{"formula": "Cr₅C₂Se", "sg": "P2₁, no. 4", "xc": "r²SCAN", "mass density [g/cm³]": 5.87, "energy relative to the most stable decomposition products [meV per atom]": 82, "E_coh per atom [eV atom⁻¹]": 4.50, "total DOS at the Fermi energy [per eV per atom]": 0.26}
{"formula": "Fe₇GaAl₄", "sg": "P3̄m1, no. 164", "xc": "r²SCAN", "mass density [g/cm³]": 6.27, "energy relative to the most stable decomposition products [meV per atom]": 48, "E_coh per atom [eV atom⁻¹]": 4.33, "total DOS at the Fermi energy [per eV per atom]": 0.66}
{"formula": "Sc₄ZrO₂N₄", "sg": "C2/m, no. 12", "xc": "r²SCAN", "mass density [g/cm³]": 4.37, "E_coh per atom [eV atom⁻¹]": 6.69}
{"formula": "barium dimolybdate (BaMo₂O₇)", "sg": "P1̄, no. 2", "xc": "r²SCAN", "mass density [g/cm³]": 4.74, "energy relative to the most stable decomposition products [meV per atom]": 35, "E_coh per atom [eV atom⁻¹]": 5.77}
{"formula": "NiBe₃", "sg": "Fm3̄m, no. 225", "xc": "r²SCAN", "mass density [g/cm³]": 4.26, "E_coh per atom [eV atom⁻¹]": 4.27, "total DOS at the Fermi energy [per eV per atom]": 0.287}
{"formula": "Ti₅VCrBi", "sg": "Pmm2, no. 25", "xc": "PBEsol", "mass density [g/cm³]": 7.09, "energy relative to the most stable decomposition products [meV per atom]": 153, "total DOS at the Fermi energy [per eV per atom]": 1.48}
{"formula": "ScGaN2", "sg": "Pna21", "xc": "r²SCAN", "mass density [g/cm³]": 4.64, "energy relative to the most stable decomposition products [meV per atom]": 188, "E_coh per atom [eV atom⁻¹]": 5.34}
{"formula": "GeN", "sg": "Cmc2₁, no. 36", "xc": "r²SCAN", "mass density [g/cm³]": 4.84, "E_coh per atom [eV atom⁻¹]": 4.38}
{"formula": "CsCd₄Fe₅S₁₂", "sg": "P1, no. 1", "xc": "r²SCAN", "mass density [g/cm³]": 3.92, "energy relative to the most stable decomposition products [meV per atom]": 64, "E_coh per atom [eV atom⁻¹]": 3.58}
{"formula": "Ag₅TiS₄", "sg": "P1̄, no. 2", "xc": "r²SCAN+rVV10", "mass density [g/cm³]": 6.31, "energy relative to the most stable decomposition products [meV per atom]": 51, "E_coh per atom [eV atom⁻¹]": 3.77, "total DOS at the Fermi energy [per eV per atom]": 0.24}
{"formula": "Mn₂Sc₂S₅", "sg": "C2/m, no. 12", "xc": "r²SCAN+rVV10", "mass density [g/cm³]": 3.41, "energy relative to the most stable decomposition products [meV per atom]": 30, "E_coh per atom [eV atom⁻¹]": 5.12}
{"formula": "PtTiF₇", "sg": "P1̄, no. 2", "xc": "r²SCAN+rVV10", "mass density [g/cm³]": 5.01, "energy relative to the most stable decomposition products [meV per atom]": 36, "E_coh per atom [eV atom⁻¹]": 4.52}
{"formula": "CoInIrS₄", "sg": "I4̄2d, no. 122", "xc": "r²SCAN+rVV10", "mass density [g/cm³]": 6.23, "energy relative to the most stable decomposition products [meV per atom]": 11, "E_coh per atom [eV atom⁻¹]": 4.53}
{"formula": "BaNiC", "sg": "C2/m, no. 12", "xc": "r²SCAN", "mass density [g/cm³]": 5.84, "energy relative to the most stable decomposition products [meV per atom]": 148, "E_coh per atom [eV atom⁻¹]": 4.74, "total DOS at the Fermi energy [per eV per atom]": 0.42}
{"formula": "Na₂Cd₃S₆", "sg": "P4̄m2, no. 115", "xc": "r²SCAN+rVV10", "mass density [g/cm³]": 3.56, "energy relative to the most stable decomposition products [meV per atom]": 135, "E_coh per atom [eV atom⁻¹]": 2.92}
{"formula": "KMn₄As₃", "sg": "P4/mmm, no. 123", "xc": "r²SCAN+rVV10", "mass density [g/cm³]": 4.18, "E_coh per atom [eV atom⁻¹]": 3.29}
{"formula": "CoMo₃Te₄", "sg": "P1̄, no. 2", "xc": "r²SCAN+rVV10", "mass density [g/cm³]": 7.57, "energy relative to the most stable decomposition products [meV per atom]": 73, "E_coh per atom [eV atom⁻¹]": 4.31}
{"formula": "TiNbF₆", "sg": "P1̄, no. 2", "xc": "r²SCAN+U", "mass density [g/cm³]": 3.27, "energy relative to the most stable decomposition products [meV per atom]": 70}
{"formula": "ordered Hg₀.₅Zn₀.₅As₂", "sg": "Pc, no. 7", "xc": "r²SCAN+rVV10", "mass density [g/cm³]": 6.30, "energy relative to the most stable decomposition products [meV per atom]": 43, "E_coh per atom [eV atom⁻¹]": 2.50}
{"formula": "AgCrVO4", "sg": "P-1", "xc": "r²SCAN+U", "mass density [g/cm³]": 4.75, "energy relative to the most stable decomposition products [meV per atom]": 124, "total DOS at the Fermi energy [per eV per atom]": 0.18}
{"formula": "MnSc₂HfSe₆", "sg": "R3, no. 146", "xc": "r²SCAN+rVV10", "mass density [g/cm³]": 5.60, "energy relative to the most stable decomposition products [meV per atom]": 9, "E_coh per atom [eV atom⁻¹]": 5.11}
{"formula": "Al(NO₃)₂F", "sg": "C2/c, no. 15", "xc": "r²SCAN+rVV10", "mass density [g/cm³]": 2.53, "energy relative to the most stable decomposition products [meV per atom]": -3, "E_coh per atom [eV atom⁻¹]": 4.37}
{"formula": "SnMo6S8", "sg": "R-3", "xc": "r²SCAN+rVV10", "mass density [g/cm³]": 5.69, "energy relative to the most stable decomposition products [meV per atom]": 30, "E_coh per atom [eV atom⁻¹]": 5.04, "total DOS at the Fermi energy [per eV per atom]": 0.71}
{"formula": "ZnGa₂As₂", "sg": "R3̄m, no. 166", "xc": "r²SCAN+rVV10", "mass density [g/cm³]": 4.83, "energy relative to the most stable decomposition products [meV per atom]": 187, "E_coh per atom [eV atom⁻¹]": 2.94, "total DOS at the Fermi energy [per eV per atom]": 0.04}